We ran HSE06 on a near-interfacial C DB (three back bonds to Si) with added H in model 3 of a stack of SiO2 on {0001}-oriented 4H-SiC (depth 0.9 Å in the 4H-SiC, SiO2 on C-face (000-1), interface 2) (remark: one site in one model; a lower structure may be missing; this method missed its lab check) and found that its binding energy (positive if bound) relative to interstitial H 5.0 Å into the 4H-SiC (Fermi level at the VBM of 4H-SiC) is 2.67 eV, its binding energy (positive if bound) relative to interstitial H 5.0 Å into the 4H-SiC (Fermi level at mid-gap of 4H-SiC) is 4.24 eV and its binding energy (positive if bound) relative to interstitial H 5.0 Å into the 4H-SiC (Fermi level at the CBM of 4H-SiC) is 1.95 eV.